Task: estimate the r²SCAN result for LaLu<sub>3</sub>S<sub>6</sub> [#11].
Answer: mean Bader charge (La) 1.92 e, mean Bader charge (Lu) 2.01 e and mean Bader charge (S) -1.32 e

Q: What does r²SCAN give for NaBa<sub>3</sub>Gd<sub>3</sub>Si<sub>6</sub>O<sub>20</sub> [#40]?
A: The mean Bader charge (Na) is 0.90 e, the mean Bader charge (Ba) is 1.66 e, the mean Bader charge (Gd) is 2.23 e, the mean Bader charge (Si) is 3.31 e and the mean Bader charge (O) is -1.62 e.

Q: What does r²SCAN give for La<sub>2</sub>IrPt [#164]?
A: The mean Bader charge (La) is 1.44 e, the mean Bader charge (Ir) is -1.49 e and the mean Bader charge (Pt) is -1.40 e.

Task: estimate the r²SCAN result for ZrAu<sub>3</sub>Al<sub>2</sub> [#194].
Answer: mean Bader charge (Zr) 1.70 e, mean Bader charge (Au) -1.70 e and mean Bader charge (Al) 1.70 e

Q: What does r²SCAN give for Nb<sub>6</sub>Mo<sub>5</sub>Fe [#71]?
A: The mean Bader charge (Nb) is 0.60 e, the mean Bader charge (Mo) is -0.60 e and the mean Bader charge (Fe) is -0.63 e.

Task: estimate the r²SCAN+rVV10 result for Sn<sub>4</sub>SbAsTe<sub>2</sub> [#10].
Answer: mean Bader charge (Sn) 0.60 e, mean Bader charge (Sb) -0.45 e, mean Bader charge (As) -0.79 e and mean Bader charge (Te) -0.58 e

Q: What does r²SCAN+U give for CdNpVO<sub>6</sub> [#15]?
A: The mean Bader charge (Cd) is 1.43 e, the mean Bader charge (Np) is 2.68 e, the mean Bader charge (V) is 2.26 e and the mean Bader charge (O) is -1.06 e.

Q: What does r²SCAN give for Pd<sub>8</sub>Pt<sub>2</sub>Ga [#12]?
A: The mean Bader charge (Pd) is -0.05 e, the mean Bader charge (Pt) is -0.19 e and the mean Bader charge (Ga) is 0.74 e.

Q: What does r²SCAN give for Bi<sub>3</sub>CmRu<sub>4</sub>O<sub>14</sub> [#166]?
A: The mean Bader charge (Bi) is 1.99 e, the mean Bader charge (Cm) is 2.16 e, the mean Bader charge (Ru) is 1.86 e and the mean Bader charge (O) is -1.11 e.

Q: What does r²SCAN give for YSc<sub>2</sub>Fe [#123]?
A: The mean Bader charge (Sc) is 1.11 e and the mean Bader charge (Fe) is -2.02 e.

Q: What does r²SCAN+rVV10 give for InBi<sub>2</sub> [#139]?
A: The mean Bader charge (In) is 0.22 e and the mean Bader charge (Bi) is -0.11 e.

Task: estimate the r²SCAN result for Sr2NH [Fd-3m].
Answer: mean Bader charge (Sr) 1.39 e, mean Bader charge (N) -1.99 e and mean Bader charge (H) -0.80 e

Q: What does r²SCAN give for Ti<sub>12</sub>NiAl<sub>3</sub> [#123]?
A: The mean Bader charge (Ti) is 0.51 e, the mean Bader charge (Ni) is -2.01 e and the mean Bader charge (Al) is -1.37 e.

Task: estimate the r²SCAN result for PtCu<sub>2</sub>Au [#65].
Answer: mean Bader charge (Pt) -0.48 e, mean Bader charge (Cu) 0.38 e and mean Bader charge (Au) -0.29 e

Q: What does r²SCAN give for SrMg2MnN4 [Pmn21]?
A: The mean Bader charge (Sr) is 1.50 e, the mean Bader charge (Mg) is 1.69 e, the mean Bader charge (Mn) is 1.65 e and the mean Bader charge (N) is -1.63 e.

Task: estimate the r²SCAN result for BaCu<sub>2</sub>Se<sub>2</sub> [#164].
Answer: mean Bader charge (Ba) 1.33 e, mean Bader charge (Cu) 0.37 e and mean Bader charge (Se) -1.04 e

Task: estimate the r²SCAN result for Pt<sub>6</sub>InSb [#123].
Answer: mean Bader charge (Pt) -0.37 e, mean Bader charge (In) 1.13 e and mean Bader charge (Sb) 1.10 e

Q: What does r²SCAN give for Gd(SeO3)F [P-1]?
A: The mean Bader charge (Gd) is 2.31 e, the mean Bader charge (Se) is 2.10 e, the mean Bader charge (O) is -1.20 e and the mean Bader charge (F) is -0.80 e.

Task: estimate the r²SCAN+U+rVV10 result for SrPbMnCl<sub>6</sub> [#163].
Answer: mean Bader charge (Sr) 1.63 e, mean Bader charge (Pb) 1.38 e, mean Bader charge (Mn) 1.47 e and mean Bader charge (Cl) -0.75 e

Q: What does r²SCAN+rVV10 give for CsSH [#87]?
A: The mean Bader charge (Cs) is 0.81 e, the mean Bader charge (H) is -0.07 e and the mean Bader charge (S) is -0.74 e.

Q: What does r²SCAN give for MgB2O4 [C2/c]?
A: The mean Bader charge (Mg) is 1.77 e, the mean Bader charge (B) is 2.43 e and the mean Bader charge (O) is -1.66 e.

Q: What does r²SCAN give for NaNiUSe<sub>3</sub> [#63]?
A: The mean Bader charge (Na) is 0.88 e, the mean Bader charge (Ni) is 0.27 e, the mean Bader charge (U) is 1.89 e and the mean Bader charge (Se) is -1.01 e.

Task: estimate the r²SCAN result for Ba4RuRe2O12 [R-3m].
Answer: mean Bader charge (Ba) 1.63 e, mean Bader charge (Ru) 1.50 e, mean Bader charge (Re) 2.94 e and mean Bader charge (O) -1.16 e

Q: What does r²SCAN give for Ti<sub>2</sub>Ni<sub>2</sub>RhIrGa<sub>2</sub> [#115]?
A: The mean Bader charge (Ti) is 1.48 e, the mean Bader charge (Ni) is -0.34 e, the mean Bader charge (Rh) is -1.26 e, the mean Bader charge (Ir) is -1.64 e and the mean Bader charge (Ga) is 0.31 e.

Q: What does r²SCAN+U+rVV10 give for InVF2 [R-3m]?
A: The mean Bader charge (In) is 0.07 e, the mean Bader charge (V) is 1.60 e and the mean Bader charge (F) is -0.84 e.

Q: What does r²SCAN give for CaTeO3 [P21/c]?
A: The mean Bader charge (Ca) is 1.64 e, the mean Bader charge (Te) is 2.27 e and the mean Bader charge (O) is -1.30 e.

Task: estimate the r²SCAN result for ordoñezite (ZnSb<sub>2</sub>O<sub>6</sub>).
Answer: mean Bader charge (Zn) 1.44 e, mean Bader charge (Sb) 3.11 e and mean Bader charge (O) -1.28 e

Task: estimate the r²SCAN result for Pt<sub>3</sub>Si [#127].
Answer: mean Bader charge (Pt) -0.50 e and mean Bader charge (Si) 1.51 e

Q: What does r²SCAN give for Zr<sub>4</sub>CN<sub>3</sub> [#221]?
A: The mean Bader charge (Zr) is 2.00 e, the mean Bader charge (C) is -2.16 e and the mean Bader charge (N) is -1.95 e.

Q: What does r²SCAN give for Pd<sub>8</sub>SbAs<sub>2</sub> [#12]?
A: The mean Bader charge (Pd) is -0.11 e, the mean Bader charge (Sb) is 0.52 e and the mean Bader charge (As) is 0.19 e.

Q: What does r²SCAN+U+rVV10 give for MnF<sub>5</sub> [#4]?
A: The mean Bader charge (Mn) is 2.35 e and the mean Bader charge (F) is -0.47 e.

Q: What does r²SCAN+rVV10 give for RbInCl2F2 [P4/mmm]?
A: The mean Bader charge (Rb) is 0.88 e, the mean Bader charge (In) is 2.09 e, the mean Bader charge (Cl) is -0.71 e and the mean Bader charge (F) is -0.78 e.